First-principles data

Calculations on Cs3TaS4 (Pnma) with an optimally tuned hybrid (PBE-based) yield an optimally tuned short-range exact-exchange fraction of 29.3 % and a spread of the WF selected for tuning of 2.73 Å².